Computed values

Ge substituting for In in LiRuIn2 [Fm-3m] (1 in 16) was studied in GGA-PBE, where its length of lattice vector a equals 6.499 Å, its mean dopant-site bond length (CN = 8) equals 2.674 Å and its volume change per atom equals -1.166 %. Within GGA-PBEsol, the (0001) surface of SnGe [R-3m] (7.1 Å film, hydrogen-capped) (remark: doubtful: the gap is so narrow that the bands may be crossed or inverted) is found to have a theoretical energy band gap of 0.1 eV. Within r²SCAN, CsRbF₂(112̄0) surface [R3̄m, no. 166] (8.4 Å thick film) is found to have an electron affinity (EA) of 0.4 eV. Within GGA-PBEsol, LiAlH₄(110) surface [P4̄3m, no. 215] (5.7 Å thick film) is found to have an electron affinity (EA) of 2.6 eV. Within HSE06@PBE, a 2D sheet of PbI₂ [P6₃mc, no. 186] (4-layer) is found to have an electron affinity (EA) of 3.6 eV. Al4P2AsSb [Pmm2] was studied in PW91, where its conduction-band effective mass equals 0.28 mₑ. NiAgCu₂ [P3̄m1, no. 164] was studied in EAM (force field), where its lowest optical-branch frequency at the BZ center (negative for an imaginary mode) equals 51.91 cm⁻¹. A neutral Be interstitial in BeSe [P63mc] (under -3% of biaxial strain in the (0001) plane, 36-atom cell, Se-rich) was studied in r²SCAN (remark: doubtful: it includes the strain energy of another functional's geometry), where its ΔE_f equals 6.5 eV. Within PET-OMAD-S (machine-learned potential), Sc4AlGaN6 [Cm] is found to have a mean atomic volume of 10 Å3/atom. Within PBE+D3, a 2D sheet of SnBeS₂ [Cm, no. 8] (2-layer) is found to have a theoretical direct band gap of 2.512 eV. Within HSE06@PBE, wurtzite ZnO(101̄0) surface (8.4 Å thick film) is found to have a theoretical direct band gap of 2.668 eV. When bulk ZnO (wurtzite, P63mc) is measured, the band gap is 3.37 eV. CsRbLa₂Si₈ [C2, no. 5] was studied in PET-OMat-S (machine-learned potential), where its transverse acoustic velocity v_T in polycrystalline form equals 2.345 km s⁻¹ and its Debye temperature from elastic wave velocities equals 269.7 K.